DFT results

r2SCAN predicts that antiperovskite Ca3BiN (Pm-3m, cubic) has a formation energy of the most stable exchange antisite pair of 8.10 eV.
r2SCAN gives B2 ScCu a formation energy of the most stable exchange antisite pair of 2.13 eV.
r2SCAN gives FeSbTe (P21/c, monoclinic) a formation energy of the most stable exchange antisite pair of 0.04 eV.
HSE06 gives Ag2CuSbS4 (I-42m, tetragonal) a formation energy of the most stable exchange antisite pair of 0.02 eV.
r2SCAN+rVV10 predicts that Ag2GaBS4 (I-4, tetragonal) has a formation energy of the most stable exchange antisite pair of 0.50 eV.
r2SCAN predicts that Rh2VSn (I4/mmm) has a formation energy of the most stable exchange antisite pair of 1.27 eV.
r2SCAN predicts that Ag2HgSiSeS3 (Pc, monoclinic) (elements: metals) has a formation energy of the most stable exchange antisite pair of 0.14 eV.
r2SCAN gives Cu2Sb-type MnAlGe (P4/nmm, tetragonal) a formation energy of the most stable exchange antisite pair of 0.58 eV.
r2SCAN+rVV10 gives CsLaZnTe3 (Cmcm, orthorhombic) a formation energy of the most stable exchange antisite pair of 1.87 eV.
r2SCAN gives ThIr3 (Pm-3m) a formation energy of the most stable exchange antisite pair of 4.13 eV.
r2SCAN predicts that NbNiGe (Pnma, orthorhombic) has a formation energy of the most stable exchange antisite pair of 2.31 eV.
r2SCAN+rVV10 predicts that CuIn3Se5 (P1, triclinic) has a formation energy of the most stable exchange antisite pair of 0.61 eV.
r2SCAN gives MnCoCuGe2 (Pmma, orthorhombic) a formation energy of the most stable exchange antisite pair of 0.37 eV.
r2SCAN predicts that RbPrZnSe3 (Cmcm, orthorhombic) has a formation energy of the most stable exchange antisite pair of 2.00 eV.
r2SCAN gives Zr4MnBi2 (I4/mcm, tetragonal) a formation energy of the most stable exchange antisite pair of 2.70 eV.
r2SCAN+rVV10 gives CaSb2Te4 (R-3m, rhombohedral) (elements: metals) a formation energy of the most stable exchange antisite pair of -0.01 eV.
r2SCAN gives SrIrAl4Si2 (P4/mmm, tetragonal) a formation energy of the most stable exchange antisite pair of 0.94 eV.
r2SCAN predicts that ZrPtGe (Pnma, orthorhombic) has a formation energy of the most stable exchange antisite pair of 2.53 eV.
r2SCAN predicts that Mn3ZnC (Pm-3m, cubic) has a formation energy of the most stable exchange antisite pair of 1.30 eV.
r2SCAN gives SmMgIn (P-62m, hexagonal) a formation energy of the most stable exchange antisite pair of 0.75 eV.
HSE06 predicts that Ag2CdGeS4 (Pmn21, orthorhombic) has a formation energy of the most stable exchange antisite pair of 0.23 eV.
r2SCAN+rVV10 predicts that Ag2MgSiS4 (I-42m, tetragonal) has a formation energy of the most stable exchange antisite pair of 0.25 eV.
r2SCAN predicts that TmCuSb2 (P4/nmm, tetragonal) (remark: another defect is cheaper) has a formation energy of the most stable exchange antisite pair of 2.94 eV.
r2SCAN+rVV10 predicts that ScAsTe (Pnma, orthorhombic) has a formation energy of the most stable exchange antisite pair of 1.11 eV.
r2SCAN gives Er2Al (Pnma) a formation energy of the most stable exchange antisite pair of 1.76 eV.
r2SCAN predicts that Rh7Ga (Fm-3m) has a formation energy of the most stable exchange antisite pair of 0.50 eV.
r2SCAN predicts that AgGe2As3 (Cc, monoclinic) has a formation energy of the most stable exchange antisite pair of 0.77 eV.
r2SCAN gives Mn8Co (I4/mmm, tetragonal) a formation energy of the most stable exchange antisite pair of -0.02 eV.
r2SCAN gives NaBiS2 (R-3m) a formation energy of the most stable exchange antisite pair of 0.51 eV.
r2SCAN predicts that SrInP (Pnma) (elements: metals) has a formation energy of the most stable exchange antisite pair of 2.01 eV.
r2SCAN gives BaRu2B2 (I4/mmm) a formation energy of the most stable exchange antisite pair of 3.48 eV.
r2SCAN predicts that B2 YRh (Pm-3m) (elements: metals) has a formation energy of the most stable exchange antisite pair of 3.88 eV.